crystal; symmetry; system; functional; remark; energy of substitution [eV]
GaInO₃; P1; mercury on the gallium site (4-fold site), 1 in 6; rSCAN; doubtful: it includes the strain energy of another functional's geometry; 5.82
W3Ge2Si4; C2/m; Sb substituting for Si (next to 2 Ge, 3 Si and 5 W), 1 in 12; DFT (PBEsol); doubtful: it includes the strain energy of another functional's geometry; 2.73
HfSn3S8; Cm; Sb substituting for Sn (site 3 of 3), 1 in 6; MACE-MPA-0+D3(BJ) (machine-learned potential); -; 0.93
ordered Hf₀.₅Zr₀.₅N; P1̄; scandium on the zirconium site, 1 in 8; DFT (r2SCAN); -; -0.84
NbTaLi₂O₆; R3; molybdenum on the tantalum site, 1 in 4; DFT (PBE); doubtful: it includes the strain energy of another functional's geometry; 3.82
4H-SiC; -; aluminum on the silicon site (site 1 of 2), 1 in 16; LAK; doubtful: it includes the strain energy of another functional's geometry; 1.76
InGa3N4; P3m1; Cd substituting for Ga (site 1 of 3), 1 in 12; PBEsol+D3; doubtful: it includes the strain energy of another functional's geometry; 3.29
Al₂GaP₃; P3m1; cadmium on the gallium site, 1 in 4; DFT-LDA; -; 1.54
Si₂CGe; P6₃mc; phosphorus on the carbon site, 1 in 8; DFT (PBEsol); doubtful: it includes the strain energy of another functional's geometry; -0.68
ordered GaP₀.₈As₀.₂; Cm; magnesium on the gallium site (site 2 of 5), 1 in 15; DFT (PBE); doubtful: it includes the strain energy of another functional's geometry; 0.51
ordered Sn₀.₂₅Si₀.₇₅C; P3m1; gallium on the tin site, under +1.5% of biaxial strain in the (0001) plane (on the ordered crystal's own axes), 1 in 4; rSCAN; doubtful: it includes the strain energy of another functional's geometry; -0.64
BiSb₅Se₃Te₆; P1; zinc on the antimony site (site 5 of 5), 1 in 10; DFT-LDA; -; 0.30